Simulation summary

Crystal, Symmetry, Theory, Result
YbSnI₄, P2/m, r²SCAN+rVV10 shifted to the HSE06 gap, "calculated absorption onset relative to the band gap 0.13 eV; photon energy hν at the 10 per micron onset of direct absorption 3.31 eV; α at 589 nm (direct transitions only) 0.00 per μm; ideal solar cell efficiency η (thickness L = 0.5 μm, direct absorption) 11.3 %"
Na₄Ba₃P₄, Immm, r²SCAN+rVV10 shifted to the HSE06 gap, "calculated absorption onset relative to the band gap 0.69 eV; photon energy hν at the 10 per micron onset of direct absorption 2.77 eV; α at 589 nm (direct transitions only) 4.1 per μm; ideal solar cell efficiency η (thickness L = 0.5 μm, direct absorption) 17.3 %"
MoP5O15, P21/m, r²SCAN+U+rVV10 shifted to the HSE06 gap, "calculated absorption onset relative to the band gap 0.39 eV; photon energy hν at the 10 per micron onset of direct absorption 2.81 eV; α at 589 nm (direct transitions only) 0.51 per μm; ideal solar cell efficiency η (thickness L = 0.5 μm, direct absorption) 7.2 %"
BiTeI, P6₃mc, r²SCAN shifted to the HSE06 gap with spin–orbit coupling, "calculated absorption onset relative to the band gap 0.01 eV; photon energy hν at the 10 per micron onset of direct absorption 1.34 eV; α at 589 nm (direct transitions only) 24 per μm; ideal solar cell efficiency η (thickness L = 0.5 μm, direct absorption) 16.6 %"
PtIrI₆Br, P312, r²SCAN+rVV10 shifted to the HSE06 gap, "calculated absorption onset relative to the band gap 0.33 eV; photon energy hν at the 10 per micron onset of direct absorption 1.38 eV; α at 589 nm (direct transitions only) 35 per μm; ideal solar cell efficiency η (thickness L = 0.5 μm, direct absorption) 22.7 %"
Co₂OF₃, Imma, r²SCAN+U shifted to the HSE06 gap, "calculated absorption onset relative to the band gap 0.13 eV; photon energy hν at the 10 per micron onset of direct absorption 2.50 eV; α at 589 nm (direct transitions only) 0.00 per μm; ideal solar cell efficiency η (thickness L = 0.5 μm, direct absorption) 12.0 %"
Fe₅Cr(PO₄)₆, R3, r²SCAN+U shifted to the HSE06 gap, "calculated absorption onset relative to the band gap 0.01 eV; photon energy hν at the 10 per micron onset of direct absorption 2.52 eV; α at 589 nm (direct transitions only) 0.00 per μm; ideal solar cell efficiency η (thickness L = 0.5 μm, direct absorption) 6.3 %"
C₆H₁₀Cl₂N₄, P2₁/c, r²SCAN+rVV10 shifted to the HSE06 gap, "calculated absorption onset relative to the band gap 0.24 eV; photon energy hν at the 10 per micron onset of direct absorption 2.56 eV; α at 589 nm (direct transitions only) 1.1 per μm; ideal solar cell efficiency η (thickness L = 0.5 μm, direct absorption) 18.7 %"
AgCd₂TeO₆, P1, r²SCAN shifted to the HSE06 gap, "calculated absorption onset relative to the band gap 0.07 eV; photon energy hν at the 10 per micron onset of direct absorption 1.99 eV; α at 589 nm (direct transitions only) 30 per μm; ideal solar cell efficiency η (thickness L = 0.5 μm, direct absorption) 19.4 %"
KAgMoBr₆, C2/c, r²SCAN+U+rVV10 shifted to the HSE06 gap, "calculated absorption onset relative to the band gap 0.11 eV; photon energy hν at the 10 per micron onset of direct absorption 1.24 eV; α at 589 nm (direct transitions only) 10 per μm; ideal solar cell efficiency η (thickness L = 0.5 μm, direct absorption) 18.3 %"
LiAg₂MnCl₆, P1, r²SCAN+U shifted to the HSE06 gap, "calculated absorption onset relative to the band gap 0.04 eV; photon energy hν at the 10 per micron onset of direct absorption 1.03 eV; ideal solar cell efficiency η (thickness L = 0.5 μm, direct absorption) 29.2 %"
Cs₂PbI₄, C2/m, r²SCAN shifted to the HSE06 gap with spin–orbit coupling, "calculated absorption onset relative to the band gap 0.17 eV; photon energy hν at the 10 per micron onset of direct absorption 3.05 eV; α at 589 nm (direct transitions only) 0.00 per μm; ideal solar cell efficiency η (thickness L = 0.5 μm, direct absorption) 8.3 %"